DFT results

DFT (r2SCAN) gives the oxygen vacancy with an added hydrogen atom near the interface of monoclinic HfO2(001) deposited on amorphous SiO2 (at a depth of 0.7 Å in monoclinic HfO2 from interface 1) (remark: one site in one model; a metastable level in HSE06; includes a wider rearrangement of the stack; its rebonding leaves an atom further out short of a bond; the same calculation in HSE06 missed its lab check) a trap level Et(+1/0) above EV of monoclinic HfO2 of 4.04 eV and a trap level Et(0/-1) above EV of monoclinic HfO2 of 3.79 eV.